Calculated properties

r2SCAN meta-GGA gives a Hf–Si defect pair (Hf$_{\mathrm{Ge}}$–Si$_{\mathrm{Ge}}$) in α-quartz GeO$_{2}$ (P3$_{1}$21) (charge 0, C1 symmetry, local vibrational mode: the 9th highest of 9, in a phonon gap) a mode kinetic energy fraction on O at 1.61 Å from the defect's Si of 0.24, a fractional contribution of the defect's silicon atom to the kinetic energy of the mode of 0.17, a mode kinetic energy fraction on O at 1.64 Å from the defect's Si of 0.12, a mode kinetic energy fraction on O at 1.62 Å from the defect's Si of 0.11, a normalized kinetic energy distribution (KED) weight of the Ge atom contributing most to the mode out of 3 nearby of 0.09 and a mode kinetic energy fraction on O at 1.63 Å from the defect's Si of 0.06. r2SCAN meta-GGA predicts that N on P's site next to a vacancy of P in zinc-blende InP (F-43m) (charge +1, C1 symmetry, local vibrational mode: the 2nd highest of 3) (remark: the structure may be metastable in r2SCAN) has a fractional contribution of the defect's nitrogen atom to the kinetic energy of the mode of 0.94 and an angle between ⟨110⟩ and the displacement of the defect N atom of 3 degrees. r2SCAN meta-GGA gives a B–vacancy defect pair (B$_{\mathrm{Ga}}$–V$_{\mathrm{Ga}}$) in hexagonal GaN (charge 0, C1 symmetry, local vibrational mode: the 2nd highest of 6) (remark: the ground state's spin is unsure; may lie within the host's longitudinal optical band) a fractional contribution of the defect's boron atom to the kinetic energy of the mode of 0.36, a mode kinetic energy fraction on N at 1.59 Å from the defect's B of 0.13, a proportion of the vibrational mode's kinetic energy carried by an N neighbour 1.65 Å away from the B of the defect (greater share of 2 such neighbours) of 0.13, a fraction of the mode's kinetic energy on an N atom 1.65 Å from the defect's B (smaller fraction of 2 such atoms) of 0.05, a mode kinetic energy fraction on N at 1.67 Å from the defect's B of 0.05 and an angle between the c axis and the displacement of the defect B atom of 35 degrees. r2SCAN meta-GGA predicts that a N–Zn defect pair (N$_{\mathrm{O}}$–Zn$_{\mathrm{In}}$) in bixbyite In$_{2}$O$_{3}$ (charge +3, C1 symmetry, local vibrational mode: the 2nd highest of 3, an asymmetric O-N-O stretch) has a fractional contribution of the defect's nitrogen atom to the kinetic energy of the mode of 0.61, a mode kinetic energy fraction on O at 1.35 Å from the defect's N of 0.20, a mode kinetic energy fraction on O at 1.34 Å from the defect's N of 0.17 and an angle between ⟨110⟩ and the displacement of the defect N atom of 4 degrees. r2SCAN meta-GGA gives a Ta–H defect pair (Ta$_{\mathrm{W}}$–H$_{\mathrm{i}}$) in 2H-Se$_{2}$W (P6$_{3}$/mmc) (2H polytype, at the measured lattice, charge 0, C2v symmetry, local vibrational mode: the 2nd highest of 3) a fractional contribution of the defect's hydrogen atom to the kinetic energy of the mode of 1 and an angle between the c axis and the displacement of the defect H atom of 90 degrees. r2SCAN meta-GGA predicts that an O–P defect pair (O$_{\mathrm{C}}$–P$_{\mathrm{Si}}$) in 4H-CSi (4H polytype, charge +2, Cs symmetry, local vibrational mode: the only one, mostly of atoms other than the defect's P and O, in a phonon gap) has a mode KE fraction on one C at 1.79 Å from defect P (higher of 2 values) of 0.28, a fractional contribution of a nearby carbon atom to the kinetic energy of the mode (greater of 2 such contributions) of 0.14, a squared amplitude of the normalized mass-weighted eigenvector on a nearby C atom (smaller value of 2 such atoms) of 0.10 and a lesser of the fractional contributions to the mode kinetic energy from the 2 C neighbours 1.79 Å away from the P of the defect of 0.09. r2SCAN meta-GGA gives N on S's site next to W on Mo's site in 2H-MoS2 (P63/mmc) (2H polytype, at the measured lattice, charge -1, Cs symmetry, local vibrational mode: the 2nd highest of 4) a fractional contribution of the defect's nitrogen atom to the kinetic energy of the mode of 0.91, a mode KE fraction on one Mo at 2.03 Å from defect N (higher of 2 values) of 0.03, a lesser of the fractional contributions to the mode kinetic energy from the 2 Mo neighbours 2.03 Å away from the N of the defect of 0.03 and an angle between the c axis and the displacement of the defect N atom of 59 degrees. r2SCAN meta-GGA predicts that a Si–vacancy defect pair (Si$_{\mathrm{Y}}$–V$_{\mathrm{O}}$) in cubic O$_{3}$Y$_{2}$ (Ia$\bar{3}$) (charge +1, C1 symmetry, local vibrational mode: the 2nd highest of 3) has a proportion of the vibrational mode's kinetic energy carried by an O neighbour 1.73 Å away from the Si of the defect (greater share of 2 such neighbours) of 0.32, a fraction of the mode's kinetic energy on an O atom 1.73 Å from the defect's Si (smaller fraction of 2 such atoms) of 0.27, a fractional contribution of the defect's silicon atom to the kinetic energy of the mode of 0.20 and an angle between ⟨100⟩ and the displacement of the defect Si atom of 4 degrees. r2SCAN meta-GGA predicts that an Al substitutional on Zn in wurtzite OZn (charge +1, C3v symmetry, local vibrational mode: the 4th highest of 5, 2-fold degenerate, in a phonon gap) has a fraction of the mode's kinetic energy on a nearby Zn atom (2nd largest contribution among 4 such atoms) of 0.04, a fraction of the mode's kinetic energy on a nearby Zn atom (3rd largest contribution among 4 such atoms) of 0.03 and a fraction of the mode's kinetic energy on a nearby Zn atom (4th largest contribution among 4 such atoms) of 0.03. r2SCAN meta-GGA predicts that a C–C defect pair (C$_{\mathrm{S}}$–C$_{\mathrm{S}}$) in 2H-S$_{2}$W (P6$_{3}$/mmc) (2H polytype, at the measured lattice, charge -2, D3h symmetry, local vibrational mode: the 4th highest of 5, shared by the defect's C and C) has an E$_{kin}$(atom)/E$_{kin}$(mode) for the other of the two C atoms in the defect of 0.40, a KE(C)/KE(mode) for one of the defect's two C atoms of 0.40, a fraction of the mode's kinetic energy on a W atom 2.03 Å from the defect's C atom (largest fraction among 3 such atoms) of 0.03, a kinetic energy fraction of the mode localized on the 2nd largest contributor of the 3 W neighbors at 2.03 Å from the defect C of 0.03, a kinetic energy fraction of the mode localised on the 3rd largest contributor of the 3 W neighbours at 2.03 Å from the defect C of 0.03 and an inclination to the c axis of the motion of the other atom of the defect's carbon pair of 0 degrees. r2SCAN meta-GGA predicts that Hf on Al's site next to interstitial H in wurtzite AlN (P63mc) (charge -1, C1 symmetry, local vibrational mode: the highest of 3, mainly a stretch of Hf-H) has a fractional contribution of the defect's hydrogen atom to the kinetic energy of the mode of 0.99 and an angle between the c axis and the displacement of the defect H atom of 80 degrees. r2SCAN meta-GGA predicts that a Si–O defect pair (Si$_{\mathrm{Hf}}$–O$_{\mathrm{i}}$) in HfO$_{4}$Zr (Pc) (polar orthorhombic phase, Hf and Zr in alternate (001) planes, charge +2, at a 4-fold site of O, C1 symmetry, local vibrational mode: the 3rd highest of 5, mainly a stretch of O-O) has a share of the mode's kinetic energy on the defect's O with the longer distance to its nearest O of 0.49 and a normalised kinetic energy distribution (KED) weight in the mode for a neighbouring O atom 1.47 Å away from the defect's O of 0.49.